DFT results

crystal & symmetry & method & remark & result & experiment \\
\hline
RbNiAsO4 & R-3, No. 148 & r²SCAN+U & - & largest site-resolved magnetic moment 1.72 μB; Js 0.00 T; ferromagnetic stabilization energy relative to the lowest competing magnetic order -5 meV per magnetic atom & - \\
Ba2YbSbO6 & Fm-3m, No. 225 & r2SCAN meta-GGA & the magnetic order is undecided & largest site-resolved magnetic moment 0.94 μB; Js 0.00 T; ferromagnetic stabilization energy relative to the lowest competing magnetic order -1 meV per magnetic atom & - \\
CuNbO3F & P-1 & r²SCAN+U & - & largest site-resolved magnetic moment 0.73 μB; Js 0.00 T; ferromagnetic stabilization energy relative to the lowest competing magnetic order -2 meV per magnetic atom & - \\
CeRu2Si2 & I4/mmm, No. 139 & r²SCAN+rVV10 & - & largest site-resolved magnetic moment 0.81 μB; Js 0.13 T; abs(P(EF)) 34 %; ferromagnetic stabilization energy relative to the lowest competing magnetic order 18 meV per magnetic atom & - \\
ScMnGe & P-62m, No. 189 & r2SCAN meta-GGA & - & largest site-resolved magnetic moment 3.55 μB; Js 0.00 T; abs(P(EF)) 0.00 %; ferromagnetic stabilization energy relative to the lowest competing magnetic order -54 meV per magnetic atom & - \\
rutile-type FeF2 & - & r2SCAN meta-GGA & - & largest site-resolved magnetic moment 3.39 μB; Js 0.00 T; ferromagnetic stabilization energy relative to the lowest competing magnetic order -34 meV per magnetic atom & ordered moment 4 μB (for Fe, 23 K); FeF2 (amorphous): saturation moment per atom 1.3 μB (film, approximate; saturated at high field, below 21 K, magnetization) \\
Gd3GaO6 & R-3, No. 148 & r2SCAN meta-GGA & - & largest site-resolved magnetic moment 6.84 μB; Js 0.00 T; ferromagnetic stabilization energy relative to the lowest competing magnetic order -4 meV per magnetic atom & - \\
Eu2SbI & R-3m, No. 166 & r2SCAN meta-GGA & - & largest site-resolved magnetic moment 6.93 μB; Js 0.00 T; ferromagnetic stabilization energy relative to the lowest competing magnetic order -4 meV per magnetic atom & - \\